1. C14H19N3O3 in P21: r2SCAN+rVV10 volume per atom 9 Å³ per atom